Computed values

When brittle cleavage along a (111) sheet of Ge solutes occupying Rh lattice sites in rhodium (Fm3̄m) (4.0 Ge atoms/nm² (1 per 4 primitive surface cells), charge-neutral supercell, cleaved between atomic layers 2.19 Å apart) is calculated with r2SCAN+rVV10 on r2SCAN geometries (remark: not checked against measurements), the change in the rigid work of separation per Ge atom (from the pure crystal's) is -0.83 eV, the peak traction (in rigid separation, estimated at r2SCAN's peak opening) is 33.4 GPa and the relative change in the peak traction (from the pure crystal's, estimated at r2SCAN's peak opening) is -9.9 %.